Calculated properties

crystal, symmetry, system, functional, remark, result
tetragonal Ag2SrTe2, #139, "(100) slab, thickness t = 4.2 Å", HSE06 hybrid DFT, -, ionization potential 4.2 eV
tetragonal Ga2ZnAuBa, #119, -, DFT (PBEsol), -, cell volume per atom 22 A^3/atom
tetragonal Nb2TiZr2N5, #107, -, r2SCAN meta-GGA, -, cell volume per atom 11 A^3/atom
tetragonal BiCa2As, #123, "(110) slab, thickness t = 5.0 Å", HLE17, doubtful, density of states within about 0.2 eV of the Fermi energy 0.404 states/eV per atom
monoclinic ordered In0.4Ga0.6As0.6Sb0.4, #8, -, HSE06 hybrid DFT, -, calculated E_gap (HOMO-LUMO) 0.191 eV
trigonal BiFr2F6, #164, -, PET-MAD-S 1.6 (machine-learned potential), -, elastic tensor component C44 29.57 GPa; VRH Poisson's ratio 0.316; longitudinal wave velocity of the polycrystalline aggregate 3.451 km/s; aggregate shear-wave velocity V_S 1.790 km/s; Debye temperature from elastic constants 220.6 K
rhombohedral B6C, #166, "Ge-for-B substitution (GeB) (next to 1 C), 1-in-48 replacement", PET-OMat-S (machine-learned potential), doubtful: the cell isn't fully relaxed, energy of substitution 2.4 eV
tetragonal Al3Zn4AuSr2, #115, "neutral vacancy on the Sr sublattice (VSr), vs. pure elements, 40 atoms/cell", MACE-MPA-0 (machine-learned potential), -, ΔE_f 2.9 eV
orthorhombic Ga3Au4Sr2Ge, #21, "Zn-for-Ga substitution (ZnGa) (4-fold site), 1-in-9 replacement", r2SCAN meta-GGA, -, density of states within about 0.4 eV of the Fermi energy 0.388 states/eV per atom
Cs2Cd2SPo2, C2/m, -, DFT (PBEsol), -, enthalpy of formation -0.7 eV/atom
tetragonal CuYbAs2, #129, "(100) slab, thickness t = 5.8 Å", DFT (PBEsol), -, electron work function 4.3 eV
tetragonal Fe5Si, #123, "(110) slab, thickness t = 7.9 Å", DFT (PBEsol), -, calculated electronic band gap 0.0 eV
AgAl8, I4/mmm, "(110) surface, 12.1 Å film", r2SCAN meta-GGA, -, electron work function 4.5 eV
Ru3PtCu2Al2, Fmmm, -, DFT (PBEsol), -, enthalpy of formation -0.2 eV/atom
orthorhombic ordered V3Te0.5Se1.5, #38, -, rev-vdW-DF2, doubtful: it relaxed to a cell whose proportions differ from the given one's by over 8%, density of states within about 0.4 eV of the Fermi energy 0.773 states/eV per atom; ΔE_mix vs. I4/mmm V3Te2 and I4/mmm V3Se2 4.371 meV per atom
tetragonal Bi2Ni2HfMg, #122, "(110) slab, thickness t = 4.4 Å", HSE06 hybrid DFT, -, calculated minimum direct energy gap 0.496 eV
monoclinic Bi2PdLa, #12, "neutral vacancy on the Pd sublattice (VPd), 32-atom supercell", r2SCAN meta-GGA, -, density of states within about 0.4 eV of the Fermi energy 0.553 states/eV per atom
orthorhombic VTi2Ge6, #21, "(001) slab, thickness t = 13.4 Å", HSE06 hybrid DFT, -, electron work function 3.9 eV
CaAu10Cu2, P-1, "neutral Au vacancy (12-fold site), 26-atom cell", HSE06 hybrid DFT, -, density of states within about 0.4 eV of the Fermi energy 0.232 states/eV per atom
Ba3Sc2TaO9, P-3m1, "neutral Ta interstitial, 30-atom cell, from the pure elements", MS-PBEl, doubtful: it includes the strain energy of another functional's geometry, ΔE_f 2.1 eV
monoclinic CuNi, #12, "(001) slab, thickness t = 11.5 Å", DFT-LDA, -, net spin moment 0.1 μ_B/atom
InHS, P-1, "neutral H vacancy, 24-atom cell", vdW-DF-cx, "doubtful: differences from other cells or methods may come from unequal k-meshes, smearings or other settings", largest on-site spin moment 0.354 μ_B
orthorhombic ZnBeMg4S4Se2, #38, -, DFT (PBEsol), -, calculated electronic band gap 1.2 eV
monoclinic In2ScYN4, #11, -, r2SCAN meta-GGA, doubtful, direction-averaged hole mass m_h (harmonic mean) 0.538 m₀